TiNi2 (Fd-3m) by PBEsol+DMFT -> calculated bandgap 0.00 eV
kesterite Cu2ZnGeTe4 by HISS -> calculated bandgap 1.04 eV
Zr2PdAl3 (R-3m) by PBEsol+SOC -> calculated bandgap 0.00 eV
magnesium selenide (MgSe) (Cmc21) by HSE03 -> calculated bandgap 3.45 eV [experiment: MgSe (zincblende, F-43m): band gap 4.0 eV]
Sc2GaSi2 (P4/mbm) by LDA (VWN) -> calculated bandgap 0.00 eV
ordered In0.5Al0.5P0.75As0.25 (R3m), on the lattice of In2Ga2P3As by LAK -> calculated bandgap 1.51 eV
zinc-blende ZnS by HSE06 -> calculated bandgap 3.39 eV [experiment: band gap 3.7 eV (sphalerite, 0 K)]
NaRb2TlF6 (R-3), -2.25% biaxial strain in the (0001) plane by DD-r2SCANH -> calculated bandgap 8.99 eV